compound & space group & system & functional & remark & result \\
\hline
rutile tin dioxide & - & tin-site bismuth, net spin 0 μB at charge +1 and 1 μB at charge 0 & HSE06 & - & ΔQ (+1/0) 1.35 amu^½ Å; maximum atomic displacement between charge states +1 and 0 0.10 Å \\
solution-phase reaction SiF3(SiH2PH2) + H2O → SiF3(OH) + SiH3(PH2) (solvent: water) & - & undissociated molecules at 1 mol/L in pure water, no explicit solvent & DLPNO-CCSD(T)/CBS//B3LYP-D4 plus ωB97M-V/SMD solvation & checked against only a few measurements & ΔG at 25 °C -118.1 kJ mol⁻¹ \\
monoclinic (P21/c) ZrO2 with Se on 3.12% of the anion sites & - & stress-free, Zr32O62Se2 cell & r2SCAN+rVV10 & - & orientationally averaged static dielectric constant, clamped cell 21.7; smallest principal value of εr^S (static) 17.7; middle principal static relative permittivity at fixed strain 22.3; largest principal static dielectric constant at fixed strain 25.2 \\
single Cu adatom at a triangular-microfacet step edge (B step) on the (111) face of Ag & - & - & transition-state theory on r2SCAN+rVV10 & this method missed its lab check on barriers & k_hop,down per path (T = 25 °C) 63000 s⁻¹; k_hop,down per path (T = 100 °C) 2.1e+06 s⁻¹; k_hop,down per path (T = 250 °C) 1.1e+08 s⁻¹; k_hop,down per path (T = 400 °C) 1e+09 s⁻¹ \\
10-cation-layer free-standing slab of F-43m zinc blende ZnO bounded by (110) faces & - & indexed on a 4.5 × 4.5 × 4.5 Å cell, 2×2 cell, with 3 H2O taken up on each face per 58 Å² cell & PBEsol on r2SCAN+rVV10 geometries & the same calculation in r2SCAN+rVV10 missed its lab check & E_surf (mean of both faces, relative to the crystal and free H2O at 0 K) 0.0 J/m^2; E_ads per H2O on the clean slab (negative if exothermic) -1.200 eV \\
beta-Ga2O3 & C2/m & Sr on Ga's site, charge +2, spin 3/2, on the Ga site with 6 O at a mean 2.00 Å, about Cs symmetry, nucleus: O with 3 Ga at 1.87 to 2.09 Å, 2.33 Å from the atom with the most spin, mean of 2 alike & r2SCAN on HSE06 geometries & a lower, rearranged state exists; a state with opposed spins is lower; the ground state is unsure; in a test radical the isotropic part was over 25% off the all-electron value & ¹⁷O hyperfine coupling (Axx + Ayy + Azz)/3 -29.3 MHz; ¹⁷O dipolar hyperfine coupling T (A∥ = a_iso + 2T) -20.4 MHz \\
aluminum and phosphorus co-doped HfO2, antipolar orthorhombic phase (Pbca), at 6.25% and 6.25% of cation sites, respectively & - & stress-free, one quasi-random Hf28Al2P2O64 cell & r²SCAN & not checked against measurements & shortest axis of the pseudocubic unit cell 5.015 Å; intermediate-length cell edge in the pseudocubic setting 5.071 Å; largest pseudocubic lattice parameter 5.165 Å \\
single Cu adatom on Al(111) with Co in a quarter of its top layer & - & - & PBEsol & not checked against measurements; the adatom is partly embedded, or the surface buckles under it; the clean slab's structure differs between functionals; the added element's arrangement is assumed & Ea for hopping along the fast-diffusion direction 1.587 eV; activation energy for adatom hopping in the second easiest direction 1.872 eV; adatom–surface atom exchange barrier, Eex 1.463 eV \\
aqueous half-reaction [Ce(SO4)(H2O)7]²⁺ + e⁻ ⇌ [Ce(SO4)(H2O)7]⁺ & - & ligand, in any protonation state: sulfate & PBE0-D3(BJ)/SMD//B3LYP-D4 with no outer waters and a literature proton hydration energy & the same calculation in ωB97M-V/SMD missed its lab check; the method's mean absolute error on like measurements is 0.38 V & standard electrode potential vs SHE 2.19 V \\
pristine Cu(111) & - & surface Cu atom (bonded to 9 Cu, and to O of the adsorbate; 0.2 Å above the adsorbate-free surface's top heavy atom) beside the adsorbed product of the step AlMe2(OiPr) → AlMe(OiPr)* + Me*, coverage 1.14 per nm² & r2SCAN on r2SCAN+rVV10 geometries & the product may have lower forms & initial-state Bader charge of Cu (no core hole) 0.18 e; net Bader charge of the core-ionized copper atom, core-hole charge included 0.68 e \\
monoclinic ZrO2 & P21/c & Al on Zr's site next to Sc on Zr's site, charge -1, spin 1/2, about C1 symmetry, nucleus: O with 3 Zr at 2.05 to 2.19 Å, 2.77 Å from the atom with the most spin & HSE06 & this charge is never the stable one & ¹⁷O A-tensor eigenvalue of smallest magnitude -1.80 MHz; ¹⁷O HFC principal value Aii (second largest in magnitude) -2.09 MHz; principal component of A(¹⁷O) with the largest absolute value -20.0 MHz; core-polarization contribution to the ¹⁷O isotropic hyperfine coupling constant 4.91 MHz \\
As-doped CdTe (F-43m, 2.3×10²⁰ cm⁻³, 1.56% of Te sites substituted) & - & periodic array of neutral dopants, at the undoped r2SCAN+rVV10 lattice, no spin-orbit coupling & LAK on r2SCAN geometries & the same calculation in HSE06 missed its lab check & calculated doped-minus-undoped band gap difference using the host-like band edges -0.044 eV \\
hydroxylated (-111) surface of monoclinic HfO2 with 2.3 terminal and 2.3 bridging OH groups per nm² & - & surface Hf atom (bonded to 6 O; 2.1 Å below the adsorbate-free surface's top heavy atom) beside reacted Ta(NtBu)(NEt2)3 (turned into C16H40N4Ta (with H from the slab, on O)), coverage 0.57 per nm² & HSE06 ΔSCF on r2SCAN+rVV10 geometries & its lab check passed, but had no case like this; other products may be lower; less sure, as electrons probably drifted into a level that the hole pulls down; less sure for a transition metal in a compound & ΔBE(Hf 4f7/2) vs. the substrate peak 0.17 eV \\
the aqueous cleavage of the Si-N bond of Si(NH2)3-N(SiH3)2 (a cluster model of silicon nitride) by HF2⁻ with NH4⁺ & - & 3 further explicit waters, etchant at 1 mol/L, its parts already together, associative path & PBE0-D3(BJ)/SMD//B3LYP-D4 & this method missed its lab check; probably overstates the barrier, as another protonated group would leave first; a lower path may exist; ωB97M-V's Si-N barriers are far below those from measured etch rates & log10 of the per-bond transition state theory rate in s⁻¹ at 25 °C with 1 M preformed etchant complex -4.5 \\
non-crystalline Ga-Zn oxide of metal composition Ga:Zn = 1:5 & - & Zn atom (bonded to 4 O; 3.12 Å from the defect) at an O vacancy (charge 0; the missing O was bonded to 2 Ga and 1 Zn; nearest metals Ga at 1.3 Å, Ga at 1.5 Å, Zn at 2.6 Å, Zn at 3.1 Å and Zn at 3.1 Å) & LAK on r2SCAN geometries & such values missed their lab check; a learned potential made the glass & nuclear quadrupole coupling constant C_Q of ⁶⁷Zn -19.8 MHz \\
Si0.5Ge0.5(100)-(2×1), with one H on each dimer atom & - & band of the twist of CH2 bonded to C and N (3 modes per cell) at the reacting site after the step Si-H* + Hf(NEtMe)4 → Si-Hf(NEtMe)3* + HNEtMe, 1.2 nm² cell & PBEsol & not checked against measurements; one random arrangement of the alloy; the product may have lower forms; rough, from few k-points & IR intensity per cell summed over both in-plane directions 22 km/mol \\
Ru & P63/mmc & Cu-S pair (Cu on Ru's site and S on Ru's site), 96-site supercell & RPBE on rescaled r2SCAN geometries & the same calculation in r2SCAN missed its lab check on indium's pairs in Cu and Ag & maximum binding energy among the configurations examined (attraction positive) 0.370 eV \\
bare rutile TiO2(110) & - & N atom (in NH2; bonded to 2 H, and to Ti of the surface; accepting an H bond from O) of the adsorbed product of the step NH3 → NH2* + H* (NH3 dissociates at a bond to H), coverage 0.87 per nm² & PBEsol ΔSCF on r2SCAN+rVV10 geometries & the product may have lower forms & N 1s core-level binding energy (CLBE, from the surface's pre-adsorption vacuum level, aligned to one measured peak) 403.54 eV \\
Al3 Ni2 & P-3m1, #164 & nickel-site silver, rich limits set by the pure elements or spontaneous vacancies, ignoring other compounds & optB86b-vdW on r2SCAN geometries & not checked against measurements & Ag impurity formation energy in the Ni-rich limit, referenced to bulk Ag 1.67 eV; Ag impurity formation energy in the Al-rich limit, referenced to bulk Ag 0.13 eV \\
tetragonal (P42/nmc) phase of ZrO2 doped with Al on 12.5% of cation sites, with 3.12% of the O sites vacant for charge compensation & - & clamped to the polar phase's (111) plane at 0% biaxial strain, in its own lowest orientation, one quasi-random Zr28Al4O62 cell & r2SCAN+rVV10 & the tetragonal cell is distorted, and is tetragonal only on average & unit-cell volume per cation site 33.24 Å^3; half the trace of the in-plane stress tensor (tensile positive) 1.6 GPa \\
a-InGaZnO (In:Ga:Zn = 1:1:2) & - & Zn atom (bonded to 4 O at 1.90 to 2.04 Å), defect-free, quenched sample 8 & LAK on r2SCAN geometries & such values missed their lab check; a learned potential made the glass & nuclear quadrupole coupling constant C_Q of ⁶⁷Zn -22.1 MHz \\
reaction 5 Mo((CH3)3CN)2(N(CH3)2)2(g) + 3/2 Si2H6(g) → Mo5Si3(s) + 10 CH3C(CH2)CH3(g) + 20 HCN(g) + 59/2 H2(g) & - & - & RPBE//rev-vdW-DF2 & this method missed its lab check, putting depositions too far uphill & electronic energy of reaction 32.58 eV; free energy of reaction, ΔGr, at 200 °C and a partial pressure of 1 bar for each gas -10.50 eV; free energy of reaction, ΔGr, at 300 °C and a partial pressure of 1 bar for each gas -17.91 eV; free energy of reaction, ΔGr, at 400 °C and a partial pressure of 1 bar for each gas -25.38 eV \\
NH2 on AlN(0001) terminated by a 3:1 mix of OH and H2O on the top Al atoms & - & coverage 1.00 per nm², intact & r2SCAN+rVV10 & the slab has an unscreened polarization field; the surface is metastable, as it has a lower form & closest H···N hydrogen-bonding contact, surface O-H as donor 1.41 Å; largest change in d(N–H) from the free to the adsorbed molecule -0.011 Å \\
one Y atom on a free-standing 1H-MoTe2 monolayer with a top-bottom Te vacancy pair at the closest possible separation & - & - & r2SCAN+rVV10 & this method missed its lab check; at its deepest site the atom has taken the place of one Mo, which it pushed off & E_ads at the most favorable site, referenced to the isolated atom, positive for binding 5.28 eV; relative energy of the deepest site (zero: Y atom in its bulk) -0.95 eV; relative energy of the deepest site (zero: adatom on pristine sheet) -3.26 eV \\
shorted Hf0.5Zr0.5O2-based FeCAP (Pca21 phase, (001) orientation) with Nb(001) electrodes & - & 8 cation planes thick, ordered alloy, bcc Nb strained to fit the film, abrupt single-domain model, polarization counted from cubic fluorite & RPBE on r2SCAN+rVV10 geometries & the same calculation in r2SCAN+rVV10 missed its lab check; includes any change in the interface's bonding & Φn(P away from electrode) − Φn(P toward electrode) 0.28 eV \\
non-crystalline In-Zn oxide of metal composition In:Zn = 2:1 & - & O atom (bonded to 3 In and 1 Zn; 3.36 Å from the defect) at an O vacancy with one H 3.8 Å away (charge -1; as H on metal; the missing O was bonded to 3 In and 1 Zn; the metals nearest to the vacant site are Zn at 1.8 Å, In at 1.8 Å, In at 2.2 Å, Zn at 2.9 Å and In at 3.2 Å) & HSE06 on r2SCAN geometries & such values missed their lab check; a learned potential made the glass; it may ionize in a larger cell; metals trap two of the electrons, and in HSE06 such forms are almost never as stable as charge +1 & ¹⁷O quadrupolar coupling constant C_Q 3.97 MHz \\
interstitial H near the interface of Si3N4 on the polar faces of GaN & - & 2.3 Å into the GaN from interface 1, the Ga face, (0001), of GaN against Si3N4, bonded to 1 N at charge +1, bonded to 2 Ga at charge -1 & r²SCAN & one site in one model; a metastable level in HSE06; the same calculation in HSE06 missed its lab check & (0/-1) charge transition level above the VBM of GaN 1.36 eV \\
the aqueous cleavage of the Si-N bond of SiCl(OH)2-NHSiH3 (a cluster model of nitride with leftover Cl) by HF with H3PO4 & - & 3 further explicit waters, etchant at 1 mol/L, its parts already together, associative path & r2SCAN-D4/SMD//B3LYP-D4 & this method missed its lab check; ωB97M-V's Si-N barriers are far below those from measured etch rates & Gibbs free energy of activation ΔG‡ at 25 °C for the greatest climb from the reactants or any previously reached minimum 46.1 kJ mol⁻¹; log10 of the per-bond transition state theory rate in s⁻¹ at 25 °C with 1 M preformed etchant complex 4.7 \\
reaction MoO2(acac)2* + H* → MoO2(acac)* + Hacac* on Mo(321) precovered with 7.8 H per nm² & - & 1.67 nm² cell, Hacac: acetylacetone (enol), acac: acetylacetonate & harmonic transition-state theory on RPBE//rev-vdW-DF2 & the barrier may be far too high, as the path may not begin at the reactant's lowest pose; DFT didn't follow the whole path; may be too fast, as any rise to the separated fragments isn't counted & log10 k_fwd (s⁻¹ per site, unit coverages) at 200 °C 0.6; log10 k_fwd (s⁻¹ per site, unit coverages) at 300 °C 2.9; log10 k_fwd (s⁻¹ per site, unit coverages) at 400 °C 4.5 \\
Al replacing Ni at a (111) twin boundary in NiSi (MnP-type) & - & 2.63 solute atoms per nm² & r2SCAN + Landauer transport & this method missed its lab check on pure metals' clean boundaries; the solute changed the boundary's structure; may not be converged & solute-induced increase in specific grain boundary resistance -0.23 fΩ m²; RA 1.33 fΩ m²; average electron reflection coefficient 44.8 %; ballistic Landauer conductance per unit area 0.3380 ×10¹⁵ S/m² \\
wurtzite gallium nitride & - & lithium-manganese pair (Li(Ga)–Mn(Ga)), charge -1, Cs symmetry, local vibrational mode: the 3rd highest of 7, mostly of atoms other than the defect's Li, in a phonon gap & r²SCAN & its lab check passed, but had no case like this & ω_harm 497 1/cm; harmonic frequency with ⁶Li replacing ⁷Li at the defect's Li site 499 1/cm; ν̃_harm (¹⁴N → ¹⁵N at an N 2.02 Å from the defect Li) 491 1/cm \\
CaO (calcium oxide) & Fm-3m, #225 & in tension along [111], other stresses relaxed & RPBE & - & true tensile stress at 1% strain 1.77 GPa; true tensile stress at 2.5% strain 4.46 GPa; true tensile stress at 5% strain 9.01 GPa; true tensile stress at 7.5% strain 13.5 GPa; true tensile stress at 10% strain 17.9 GPa; true tensile stress at 12.5% strain 22.1 GPa \\